Crystal & Space group & System & Functional & Remark & Result \\
\hline
zinc-blende GaAs & - & tellurium–vacancy defect pair (Te_{As}–V_{Ga}), spin-polarized, total moment 1 μB at charge state -1 and 0 μB at charge state -2 & HSE06 & such values missed their lab check & effective phonon energy at charge -1, -1/-2 configuration coordinate 11 meV; relaxation energy in charge state -2, from the equilibrium geometry of charge state -1 0.25 eV; electron–phonon coupling strength (Huang–Rhys factor) in charge state -2, from the geometry of charge state -1 18; effective phonon energy at charge -2, -1/-2 configuration coordinate 14 meV; PL FWHM (0 K, electron capture, initial charge -1) 0.16 eV \\
3C-SiC & - & silicon-site beryllium (Be_{Si}), spin-polarized, total moment 2 μB at charge state 0 and 1 μB at charge state -1 & DD-r²SCAN & the spin is unsure; such values missed their lab check & effective phonon energy at charge 0, 0/-1 configuration coordinate 49 meV; relaxation energy in charge state -1, from the equilibrium geometry of charge state 0 0.56 eV; electron–phonon coupling strength (Huang–Rhys factor) in charge state -1, from the geometry of charge state 0 7.0; effective phonon energy at charge -1, 0/-1 configuration coordinate 76 meV \\
cubic Y2O3 & Ia-3 & Ca on Y's site, on the Y site with 6 O neighbours at a mean 2.28 Å, net spin 1 μB at charge 0 and 0 μB at charge -1 & r2SCAN & the same atoms are lower as another defect; depends on the cell's size; such values missed their lab check & effective phonon energy at charge 0, 0/-1 configuration coordinate 34 meV; relaxation energy in charge state -1, from the equilibrium geometry of charge state 0 0.31 eV; electron–phonon coupling strength (Huang–Rhys factor) in charge state -1, from the geometry of charge state 0 4.4; effective phonon energy at charge -1, 0/-1 configuration coordinate 42 meV; PL FWHM (0 K, electron capture, initial charge 0) 0.35 eV \\
β-Ga2O3 & - & hydrogen–oxygen defect pair (H_{i}–O_{i}), spin-polarized, total moment 1 μB at charge state +2 and 0 μB at charge state +1 & r2SCAN & the pair isn't bound at some charges; such values missed their lab check & effective phonon energy at charge +2, +2/+1 configuration coordinate 26 meV; relaxation energy in charge state +1, from the equilibrium geometry of charge state +2 1.54 eV; electron–phonon coupling strength (Huang–Rhys factor) in charge state +1, from the geometry of charge state +2 36; effective phonon energy at charge +1, +2/+1 configuration coordinate 39 meV; PL FWHM (0 K, electron capture, initial charge +2) 0.59 eV \\
HfZrO4 & Pc & Al on Hf's site, net spin 1 μB at charge 0 and 0 μB at charge -1 & r2SCAN & the same atoms are lower as another defect; such values missed their lab check & effective phonon energy at charge 0, 0/-1 configuration coordinate 28 meV; relaxation energy in charge state -1, from the equilibrium geometry of charge state 0 1.30 eV; electron–phonon coupling strength (Huang–Rhys factor) in charge state -1, from the geometry of charge state 0 31; effective phonon energy at charge -1, 0/-1 configuration coordinate 37 meV; PL FWHM (0 K, electron capture, initial charge 0) 0.58 eV \\
bixbyite In2O3 & - & magnesium–vacancy defect pair (Mg_{In}–V_{O}), at the In site with 6 O neighbors (average distance 2.19 Å), spin moment 1 μB in the +2 charge state and 0 μB in the +1 charge state, with the +1 charge state in a metastable structure & r2SCAN & one charge would lose its carrier to a band; depends on the cell's size; such values missed their lab check & effective phonon energy at charge +2, +2/+1 configuration coordinate 19 meV; relaxation energy in charge state +1, from the equilibrium geometry of charge state +2 0.36 eV; electron–phonon coupling strength (Huang–Rhys factor) in charge state +1, from the geometry of charge state +2 7.0; effective phonon energy at charge +1, +2/+1 configuration coordinate 37 meV; PL FWHM (0 K, electron capture, initial charge +2) 0.37 eV \\
InGaZnO4 & P2/m & gallium–vacancy defect pair (Ga_{Zn}–V_{In}), cation-ordered structure, In site coordinated by 6 O, average distance 2.19 Å, total magnetic moment 1 μB for q = -1 and 0 μB for q = -2 & HSE06 & such values missed their lab check & effective phonon energy at charge -1, -1/-2 configuration coordinate 27 meV; relaxation energy in charge state -2, from the equilibrium geometry of charge state -1 1.22 eV; electron–phonon coupling strength (Huang–Rhys factor) in charge state -2, from the geometry of charge state -1 33; effective phonon energy at charge -2, -1/-2 configuration coordinate 33 meV \\
monoclinic ZrO2 & P21/c & Be on Zr's site, net spin 0 μB at charge 0 and 1 μB at charge -1, in a metastable form at charge -1 & HSE06 & it has rearranged away from the named sites; the same atoms are lower as another defect; one charge is never the lowest (negative U); one vibration describes it poorly; such values missed their lab check & effective phonon energy at charge 0, 0/-1 configuration coordinate 106 meV; effective phonon energy at charge -1, 0/-1 configuration coordinate 42 meV \\